We ran r²SCAN on r²SCAN+rVV10 geometries on a surface O atom (bonded to Al, and to Mo of the adsorbate; 0.5 Å above the adsorbate-free surface's top heavy atom) beside the adsorbed product of the step O-MoCl4* + H2O → O-MoCl3(OH)* + HCl (earlier: MoCl5 binds at O-H and loses Cl as HCl) on hydroxylated α-Al2O3(0001), with 15.3 bridging OH per nm² (coverage 0.73 per nm²) (remark: the product may have lower forms) and found that its ground-state QTAIM charge of O is -1.03 e and its Q_Bader of O (final state, incl. core-hole charge) is -0.68 e. When a Ga atom (bonded to 4 O; 3.92 Å from the defect) at an O vacancy holding one H (charge -1; as H on metal; the missing O was bonded to 4 Zn; nearest metals Zn at 1.6 Å, Zn at 1.8 Å, Zn at 1.9 Å, Zn at 2.1 Å and Zn at 2.9 Å) in gallium zinc oxide (amorphous, 1 Ga per 2 Zn) is calculated with r2SCAN (remark: not checked against measurements; a learned potential made the glass; it may ionize in a larger cell; metals trap two of the electrons, and in HSE06 such forms are almost never as stable as charge +1; without the cell's charged background, about 0.2 eV higher per unit of positive charge; with the core hole its sign may differ), the Ga 1s BE shift (initial state only) vs. mean Ga BE of the defect-free film is -0.14 eV and the Ga 1s binding energy shift in the initial-state approximation, relative to the same atom without the defect is 0.45 eV. We ran r2SCAN on a Ru interstitial defect (Ru_i) in monoclinic HfO2 (net magnetization 1 μB (q = +1), 0 μB (q = 0)) (remark: such values missed their lab check) and found that its E(q = +1, R_eq of q = 0) − E(q = +1, R_eq of q = +1) is 0.90 eV, its Huang–Rhys factor S for relaxation in charge state +1 from the geometry of charge state 0 is 30, its energy of the effective phonon mode at charge +1, 1D configuration coordinate for the +1/0 transition is 23 meV, its E(q = 0, R_eq of q = +1) − E(q = 0, R_eq of q = 0) is 0.88 eV, its Huang–Rhys factor S for relaxation in charge state 0 from the geometry of charge state +1 is 28 and its energy of the effective phonon mode at charge 0, 1D configuration coordinate for the +1/0 transition is 24 meV. We ran r²SCAN+rVV10 on the etch step (*Ge)(*Si)SiH2 + H(g) → (*Si)SiH3 + *Ge• (H• breaking the Si-Ge back bond, from the Si side; once the site has reacted with 1 H2) on Si0.5Ge0.5(100) (2×1) reconstruction with one H on each atom of the dimers (Si site starting with two Si–H bonds (1.49, 1.49 Å), one Si–Si bond (2.35 Å) and one Si–Ge bond (2.39 Å), 1.22 nm² periodic cell) (remark: one random arrangement of the alloy) and found that its length of the newly formed Si-H bond in the product is 1.50 Å. We ran DD-RSH-CAM on a Mg interstitial defect (Mg_i) in cubic Y2O3 in Ia-3 (remark: a further charge may be stable; a lower state may be missing; this method missed its lab check) and found that its highest stable charge state is 2 e and its lowest stable charge state q is 0.00 e. When single Co atom on free-standing pristine h-BN monolayer (transition state for permeation through the layer) is calculated with r²SCAN+rVV10, the deformation energy, E_def, of the 2D sheet is 10.28 eV. When the reaction [C2H3O2]* + WCl5 → Cl* + [C2H3O2]WCl4 at a full inhibitor layer of acetic acid (bound by AcOH + NH2* → C2H3O2* + NH3; 4.3 per nm²), less one molecule per cell, on a-Si3N4 surface bearing 4.3 NH2 groups and 4.3 NH groups per nm² (10 Pa gas pressure, 1.16 nm² cell) is calculated with transition-state theory on r²SCAN+rVV10 (remark: not checked against measurements; its edge-sharing tetrahedra may be unusually reactive; one patch of a glass that a learned potential made; the slab has a lower form; with estimated vibrations), the log10 of the frequency factor for reaction of the adsorbed molecule in s⁻¹ at 400 °C is 13.2 and the log10(k/s⁻¹) from the adsorbed state at 400 °C is -3.3. We ran ωB97M-V/SMD//B3LYP-D4 on the aqueous cleavage of the Si-H bond of Si(AsH2)(SiH3)(OH)-H (a cluster model of silicon with arsenic) by HF (3 added explicit waters, c(etchant) = 1 mol/L, along the associative path) (remark: this method missed its lab check) and found that its reactant-complex free energy at 25 °C, referenced to the free reactants is 19.9 kJ/mol, its ΔG‡(TS1) vs. separated reactants (Si–F formation + H transfer, 25 °C) is 57.4 kJ/mol, its ΔG(INT) vs. separated reactants (adduct, 25 °C) is 47.9 kJ/mol, its ΔG(separated reactants → TS2) for Si–H bond cleavage with transfer of H at 25 °C is 67.0 kJ/mol and its relative Gibbs energy of the post-reaction complex (25 °C, separated reactants as zero) is -71.9 kJ/mol. When the Langmuir–Hinshelwood step N(CH3)2* + CH3OH* → HN(CH3)2* + CH3O* on W(110) is calculated with RPBE//rev-vdW-DF2, the activation energy relative to the separately adsorbed reactants is 0.41 eV. When the reaction H2 → H* + H* (dissociative adsorption) on Mo(110) clean surface (1.12 nm² slab cell) is calculated with RPBE//r²SCAN+rVV10 (remark: r2SCAN+rVV10 missed its lab check on barriers), the activation energy with respect to the adsorbed reactant is 0.06 eV, the TS energy vs. separated reactants is -0.14 eV and the energy barrier of the reverse step is 1.02 eV. We ran r2SCAN on an In atom (bonded to 5 O; to 6 O without the defect; 3.72 Å from the defect) at an O vacancy (charge +2; the missing O was bonded to 3 In and 1 Zn; nearest metals Zn at 1.7 Å, In at 2.2 Å, In at 2.3 Å, Ga at 3.1 Å and Ga at 3.3 Å) in InGaZnO4 with an amorphous structure (remark: such values missed their lab check, which had only other elements; a learned potential made the glass; includes a lasting rearrangement of the glass) and found that its ¹¹⁵In quadrupolar coupling constant C_Q is -311 MHz and its electric-field-gradient (EFG) asymmetry η is 0.62. We ran transition-state theory on rev-vdW-DF2//r²SCAN+rVV10 on the reaction O-H* + Ru(EtCp)2 → O-Ru(EtCp)* + EtCpH (Ru(EtCp)2 = bis(ethylcyclopentadienyl)ruthenium) at a full inhibitor layer of acetic acid (bound by AcOH + OH* → C2H3O2* + H2O; 4.1 per nm²), less one molecule per cell, on amorphous TiO2 with 4.1 OH per nm² (1.46 nm² cell, gas at 10 Pa) (remark: not checked against measurements; one patch of a glass that a learned potential made; the separated products may be too high; with estimated vibrations) and found that its Arrhenius activation energy for product desorption into the gas phase at 250 °C is 1.83 eV and its lg(k_des/s⁻¹) for gaseous product desorption, T = 250 °C is 0.7. When trimethylindium on a clean palladium (111) surface (coverage 0.95 per nm², reacted: split into InCH3 (on Pd) and 2 × CH3 (on Pd), 2 In-C bonds opened) is calculated with vdW-DF2, the closest bonding distance of adsorbate In to surface Pd is 2.67 Å. When the gas-phase reaction Mo(OtBu)6 + NH3 → Mo(NH2)(OtBu)5 + tBuOH is calculated with r²SCAN-D4//PBE0-D3(BJ) (remark: not checked against measurements; the barrier from the reactants' complex may be much higher), the apparent enthalpy barrier of the single step at 298 K, relative to infinitely separated reactants is 172.3 kJ/mol. When La substituting for Zr at the 180° domain wall on (010) in ferroelectric orthorhombic (Pca2_1) ZrO2 (same tetragonal distortion in both domains, no polar-layer offset, q = -1, defect at nonpolar parent coordinates (0, 0, 0), 54 Å² of DW per defect) is calculated with LDA on r²SCAN+rVV10 geometries (remark: not checked against measurements; uncorrected for its images' field, which can attract the wall), the magnitude of the defect energy difference between the two domains is 0.001 eV. When Cl_i diffusion in TiAl3 in I4/mmm (direction of highest diffusivity, in the (001) plane, exposed to Cl2 at 1 bar, treated as a dilute solid solution with no compound precipitation) is calculated with r²SCAN+rVV10 + harmonic transition-state theory on rescaled r²SCAN geometries and vibrations (remark: not checked against measurements), the log₁₀ of the permeability Φ (atoms m⁻¹ s⁻¹) at 100 °C is -34.8, the log₁₀ of the permeability Φ (atoms m⁻¹ s⁻¹) at 400 °C is -11.5 and the log₁₀ of the permeability Φ (atoms m⁻¹ s⁻¹) at 800 °C is -0.6. When Ag on Zn's site at the intrinsic stacking fault on (111) in ZnSe in F-43m (charge -1) is calculated with HSE06 on r²SCAN geometries (remark: not checked against measurements), the dopant segregation energy at the site closest to the fault plane, taken from the side of the polar fault with the lower dopant energy, negative values meaning segregation is favored is 0.001 eV and the minimum segregation energy over sites near the planar fault, for the side of the polar fault on which the defect has the lower energy, negative if bound to the fault is -0.008 eV. We ran harmonic transition-state theory on optB88-vdW//rev-vdW-DF2 on Al(CH3)2Cl2* → Al(CH3)2Cl* + Cl* on Al/Rh-terminated RhAl(110) (remark: the same calculation in rev-vdW-DF2 missed its lab check on barriers; no saddle was found on the path) and found that its log₁₀ of the forward rate constant k_f (s⁻¹) at 200 °C is 8.4, its log₁₀ of the forward rate constant k_f (s⁻¹) at 300 °C is 9.1, its log₁₀ of the forward rate constant k_f (s⁻¹) at 400 °C is 9.5 and its lg(k_rev/s⁻¹) at 300 °C, site-normalised, unit coverages is 7.6. When HCl on F-terminated Si(111), all top-layer Si dangling bonds capped by F (undissociated, 0.87 molecules/nm²) is calculated with RPBE-D3//r²SCAN+rVV10 (remark: not checked against measurements; an idealized termination), the adsorption energy (negative if bound) is -0.11 eV. When Mn(C2H3N3)(H2O)5²⁺ (aq) (octahedral, sextet, ligand bound by 1 ring N, protonated at ring N; ligand, in any protonation state: 1,2,4-triazole) is calculated with B3LYP-D4/C-PCM with 12 explicit outer waters, the average distance between Mn and the coordinating ring N of the ligand is 2.246 Å, the average Mn–O distance to the coordinated water molecules is 2.236 Å, the hydrogen-bond number N_HB (donor: solute, acceptor: outer waters) is 10 and the H-bond count with outer waters (solute as acceptor) is 4. When interstitial H in amorphous In-Ga-O with an In/Ga atomic ratio of 3/1 is calculated with HISS (remark: a learned potential made the glass; not checked against measurements), the standard deviation across sites of the minimum activation energy for a single proton jump to another O, in the +1 charge state is 0.25 eV. We ran PBEsol on a single Ni adatom on a 1-ML pseudomorphic Ni film on Cu(100) (remark: the added element's arrangement is assumed) and found that its nearest Ni neighbor distance at the minimum-energy binding site is 2.27 Å, its z_ad − z_top(clean) at the lowest-energy site is 1.28 Å, its atoms-in-molecules (AIM) charge at the lowest-energy site is -0.01 e and its unsigned Hirshfeld spin moment of the adatom in its ground-state adsorption site is 0.88 μ_B. When an adlayer of cod molecules on the (211) surface of iridium (1.82 nm² cell, cod: 1,5-cyclooctadiene) is calculated with r²SCAN+rVV10//rev-vdW-DF2 (remark: not checked against measurements), the average E_ads at 0.5 adsorbates/nm², negative for exothermic adsorption is -3.80 eV, the average E_ads at 1.1 adsorbates/nm², negative for exothermic adsorption is -3.76 eV, the average E_ads at 1.6 adsorbates/nm², negative for exothermic adsorption is -3.52 eV, the average E_ads at 2.2 adsorbates/nm², negative for exothermic adsorption is -3.33 eV, the average E_ads at 2.7 adsorbates/nm², negative for exothermic adsorption is -2.77 eV and the average E_ads at 3.3 adsorbates/nm², negative for exothermic adsorption is -2.39 eV. We ran HSE06 ΔSCF on a C atom (bonded to 1 O at 1.53 Å and 3 Si at 1.89 to 1.92 Å; 2.2 Å from the defect's centre; 1.1 Å into the 4H-SiC from the interface) at interstitial H (charge +1; 0.5 Å into the amorphous SiO2 from the interface) in a stack of SiO2 layer on the 4H-SiC(1-100) surface (remark: atoms' shifts narrowly missed their lab check; one small model of the interface) and found that its C 1s core-level shift relative to the mean binding energy inside defect-free 4H-SiC is 2.72 eV.